DFT results

Formula, Space group, System, Functional, Remark, Result
3C-SiC (space group F-43m) doped with 3.0×10²¹ cm⁻³ Te occupying 6.25% of the Si sites, -, "regularly spaced neutral dopants, constrained to the pristine r2SCAN cell, no SO coupling", r2SCAN, the same calculation in HSE06 missed its lab check, theoretical ΔEg on doping (host-like band edges) -0.139 eV
*CH3C(C)(CH2)NH2 → *CH3C(CH2)NH2 + *C on β-Mo2N(001) (Mo/N-terminated), -, -, r2SCAN+rVV10//rev-vdW-DF2, not checked against measurements, energy of reaction with all species adsorbed separately -0.53 eV
bare Cu(111) surface, -, "reaction CH3O3S* → CH3O2S* + O* at a full inhibitor layer of methanesulfonic acid (bound by MeSO3H → CH3SO3* + ½ H2; 5.4 per nm²), 1.48 nm² of surface per supercell", rev-vdW-DF2//r2SCAN+rVV10, r2SCAN+rVV10 missed its lab check on layers' densities and losses; other bonds change too, largest step barrier relative to a minimum on the path 1.58 eV
N interstitial in a TaN(001)/monoclinic HfO2(001)/TaN(001) stack, -, "d = 2.2 Å from the electrode's outermost plane, interface 1, 7.5×10¹³ cm^-2", LAK, one site in one model; includes another atom's leaving its site; includes a wider rearrangement of the stack; not checked against measurements, formation energy with the electron reservoir at the electrode Fermi level and N2 molecules as the atomic reservoir -3.29 eV
orthorhombic Li-Rh compound LiRh3, Imm2, "DFT-r2SCAN optimised structure, a0 < c0 < b0", HSE06 + Boltzmann transport with a constant mean free path, the same calculation in r2SCAN missed its lab check; so anisotropic that a polycrystal's value can lie far from the mean, "ordinary RH (B ∥ a, B → 0, 295 K) 0.692 ×10⁻¹⁰ m³/C; ordinary RH (B ∥ b, B → 0, 295 K) 0.547 ×10⁻¹⁰ m³/C; normal Hall coefficient at 295 K in a weak magnetic field parallel to c (negative for n-type conduction) 1.46 ×10⁻¹⁰ m³/C; ordinary Hall effect (OHE) coefficient averaged over orientations at 295 K (weak field, negative for electrons) 0.899 ×10⁻¹⁰ m³/C"
gas-phase ion-pair formation e⁻ + SnMe3(NEt2) → SnMe3⁻ + NEt2⁺ (rearranged) + e⁻, -, -, PBE0-D3(BJ)//ωB97X-D3(BJ), not checked against measurements, thermochemical reaction threshold ΔE(0 K) 6.23 eV
cubic cobalt monosilicide (CoSi), P2_13, off-center C on the Co site, RPBE + defect scattering theory, "not checked against measurements; only the initial slope, as a whole at.% may add far less; may not be converged with the cell's size", residual resistivity per atomic percent in the dilute limit 1560 μΩ cm per at.%
amorphous In-Ga-Zn oxide (In:Ga:Zn = 3:1:2), -, "O atom (bonded to 2 In and 1 Ga; 3.01 Å from the defect) at an O vacancy (charge +2; the missing O was bonded to 3 In; nearest metals In at 2.1 Å, In at 2.2 Å, In at 2.6 Å, In at 2.7 Å and Zn at 3.6 Å)", LAK on r2SCAN geometries, "such values missed their lab check; a learned potential made the glass; the sign means little, as η is near 1", ¹⁷O quadrupole coupling constant (C_Q) 5.20 MHz
gas-phase reaction Ca(Me-amd)2 + H2O → Ca(OH)(Me-amd) + HMe-amd, -, "Me-amd: N,N'-dimethylacetamidinato", r2SCAN-D4//PBE0-D3(BJ), not checked against measurements, "molar enthalpy of reaction, Δ_rH_m, at 298 K 35.0 kJ/mol"
stepped Mo(110) with a single Mo adatom and a close-packed step having Ta at every second edge position, -, -, r2SCAN+rVV10, this method missed its lab check on barriers; the slab's magnetism may be an artefact; the added element's arrangement is assumed, "upper-terrace diffusion barrier (hopping) 0.717 eV; ledge diffusion barrier, hopping at the foot of the step 0.691 eV; step-edge crossing barrier for a downward hop, referenced to the adatom at the upper edge 2.145 eV; ESB for a descending hop (descent transition state relative to terrace transition state) 1.691 eV; step-descent barrier by exchange, from the upper step edge 0.792 eV; EES (exchange), descent saddle relative to terrace saddle 0.337 eV"
solid Ga2(C4H10N2O2)(iPr)4 (C4H10N2O2 has SMILES CN([O-])CCN(C)[O-]), -, "molecular crystal, space group P-1, 2 formula units per primitive cell", PBE0-D4//rev-vdW-DF2, the same calculation in rev-vdW-DF2 missed its lab check on differences between like compounds, E_sub (no ZPE or thermal corrections) 120.3 kJ/mol; estimated sublimation enthalpy ΔH_sub at 298 K (static ΔE_sub − 2RT) 115.4 kJ/mol; static sublimation energy (D4 dispersion term only) 124.2 kJ/mol
CoAl(110) slab with Al/Co termination carrying adsorbed Al(CH3CH(CH2)CH3)F2, -, -, rev-vdW-DF2, -, change in zero-point energy upon adsorption -0.04 eV; net adsorbate charge (Bader partitioning of the electron density) -0.35 e; adsorption-induced work function change at a coverage of one adsorbate per 0.91 nm² -0.21 eV; highest harmonic vibrational frequency of the adsorbate 2990 cm⁻¹
orthorhombic ordered Hf0.5Zr0.5O2, Cmmm, zirconium-site boron, r2SCAN with HSE06 band edges + a polaron self-interaction correction, this method missed its lab check on levels, zero-phonon line for electron capture in charge state 0 4.27 eV; lattice relaxation energy for electron capture by the 0 charge state 1.50 eV; average phonon energy for electron capture in charge state 0 56 meV; lower bound to the Huang-Rhys S factor for electron capture at a centre in charge state 0 26.6; classical electron capture barrier ΔEb (initial charge 0) 1.28 eV; luminescence band width at room temperature for capture of an electron by the defect with charge 0 0.77 eV
amorphous 1:1:2 indium-gallium-zinc oxide, -, "O atom (bonded to 2 In and 2 Zn; 3.68 Å from the defect) at interstitial H (charge +1; as a hydroxyl; nearest metals Zn at 2.3 Å, In at 2.6 Å, In at 2.8 Å, Ga at 2.8 Å and Zn at 3.3 Å)", LAK on r2SCAN geometries, such values missed their lab check; a learned potential made the glass, ¹⁷O quadrupole coupling constant (C_Q) -2.16 MHz
3C-SiC (F-43m) with Sn on 3.7% of the Si sites (1.8×10²¹ cm⁻³), -, "periodic array of neutral dopants, at the undoped r2SCAN lattice, no spin-orbit coupling", LAK on r2SCAN geometries, the same calculation in HSE06 missed its lab check, theoretical ΔEg on doping (host-like band edges) -0.071 eV
S at the Σ9 (221)[1-10] symmetric tilt grain boundary in fcc Rh, -, one solute atom per 0.87 nm², r2SCAN, not checked against measurements; the host has moments that may be an artifact, E(solute at its most stable site on either fracture surface) − E(solute on a substitutional site in bulk Rh) -3.52 eV
bixbyite indium oxide, -, "oxygen–gallium complex (O_i–Ga_In), charge 0, C1 symmetry, local vibrational mode: the only one, mainly a stretch of O-O", RPBE at r2SCAN's lattice, "its lab check passed, but had no case like this", harmonic frequency 880 cm⁻¹
"aqueous cleavage of the Si-Si bond of SiH-Si at a corner of a ten-atom cage cut from silicon and capped with H, as on a (111) face (a cluster model of silicon) by F⁻", -, "associative attack at 1 molar etchant, with 3 more water molecules included explicitly", ωB97M-V/C-PCM//B3LYP-D4, this method missed its lab check, "reactant-complex free energy at 25 °C, referenced to the free reactants 41.6 kJ/mol; G(TS1) − G(separated reactants) for Si–F formation at 25 °C 68.5 kJ/mol; relative Gibbs energy of intermediate 1 (adduct, 25 °C, separated reactants = 0) 52.1 kJ/mol; Gibbs free energy of the second intermediate (bond cleaved, new group on the central atom) relative to the separated reactants at 25 °C 86.2 kJ/mol; relative free energy ΔG of the bond-cleaved intermediate Int3 bearing a new group on the centre at 25 °C (separated reactants taken as zero) 89.8 kJ/mol; free energy of the H-transfer transition state TS4 relative to the isolated reactants at 25 °C 96.7 kJ/mol"
reactant complex of the gas-phase abstraction Ru(EtCp)(dmpd) + H → Ru(cyclo[C(CHCH3)CHCHCHCH])(dmpd) + H2, -, "doublet; dmpd: 2,4-dimethylpentadienyl", ωB97X-D3(BJ), -, C-H internuclear distance for the bond broken in going from reactants to products 1.10 Å; C-H MBO (bond broken on reaction) 0.94; internuclear distance R(H–H) of the bond created by the reaction 5.65 Å; H–H Mayer bond order (bond formed in the reaction) 0.00
ScPtP, Pnma, "r2SCAN structure, axes b < a < c", LAK + Boltzmann transport with a constant relaxation time, "the same calculation in r2SCAN missed its lab check on Hall coefficients for a constant mean free path; its Fermi surface is small, so slight doping could change this greatly", "ordinary RH (B ∥ a, B → 0, 295 K) 64.7 ×10⁻¹⁰ m³/C; ordinary RH (B ∥ b, B → 0, 295 K) 29.2 ×10⁻¹⁰ m³/C; normal Hall coefficient at 295 K in a weak magnetic field parallel to c (negative for n-type conduction) -63.4 ×10⁻¹⁰ m³/C; ordinary Hall effect (OHE) coefficient averaged over orientations at 295 K (weak field, negative for electrons) 10.2 ×10⁻¹⁰ m³/C"
Hf0.5Zr0.5O2 (polar orthorhombic Pca2₁) doped with Al on 6.25% of the cation sublattice and charge-balanced by vacancies on 1.56% of O sites, -, "Hf15Zr15Al2O63 SQS supercell, one configuration, matched to the polar phase's (111) plane at +2% biaxial strain, own lowest-energy orientation", r2SCAN+rVV10, -, mean net Bader charge of Al 2.59 e; mean net Bader charge of Hf 2.73 e; mean net Bader charge of Zr 2.69 e; mean net Bader charge of O -1.37 e
polar orthorhombic (Pca21) ZrO2 with Zn on 9.38% of the cation sites and compensating vacancies on 4.69% of the O sites, -, "stress-free, one quasi-random Zr29Zn3O61 cell, single domain, axis 1 the long one and 3 along the polarization as counted from fluorite", r2SCAN, not checked against measurements, stiffness matrix element C11 314 GPa; stiffness matrix element C22 337 GPa; stiffness matrix element C33 348 GPa; stiffness matrix element C23 133 GPa; stiffness matrix element C13 113 GPa; stiffness matrix element C12 128 GPa
gas-phase reaction BiH2Et → BiH + C2H6, -, -, r2SCAN-D4//PBE0-D3(BJ), not checked against measurements; spin-orbit coupling is treated only roughly, "molar enthalpy of reaction, Δ_rH_m, at 298 K -27.6 kJ/mol"
gas-phase reaction InH2(SiMe3) → InH + SiHMe3, -, -, PBE0-D3(BJ), -, imaginary frequency of the transition state (absolute value) 440 cm⁻¹; length of the In-H bond being cleaved at the first-order saddle point 1.952 Å; length of the In-Si bond being cleaved at the first-order saddle point 2.575 Å; internuclear distance of the partially formed Si-H bond in the activated complex 1.978 Å